PBE+D4 predicts that an isolated sheet of In2Al2Se3Te3 (Pm) (1 monolayer) has a density of electronic states g(E) within roughly 0.2 eV on either side of the Fermi level of 0.088 states/eV per atom.